Computed values

Calculations on a 2D sheet of Ge$_3$Bi$_3$SbAs$_2$Se$_{12}$ with DFT (PBE) (remark: doubtful: the cell and its end members may not have kept one structure) yield a mixing enthalpy ΔH$_{mix}$ with respect to GeBiSbSe$_4$ and GeBiAsSe$_4$ in the same 2D structure of -3.631 meV per atom.